{"compound": "Zr4Ag4AlGa3", "space_group": "Imm2", "method": "r²SCAN", "mean nearest-neighbour (NN) distance of gallium for a coordination number of 3 [angstrom]": 2.598}
{"compound": "AlGaO2", "space_group": "Cc", "method": "r²SCAN", "mean nearest-neighbour (NN) distance of gallium for a coordination number of 3 [angstrom]": 1.936, "mean nearest-neighbour (NN) distance of aluminum for a coordination number of 3 [angstrom]": 1.777}
{"compound": "Ti2Ga3B", "space_group": "Imm2", "method": "r²SCAN", "mean nearest-neighbour (NN) distance of gallium for a coordination number of 3 [angstrom]": 2.235}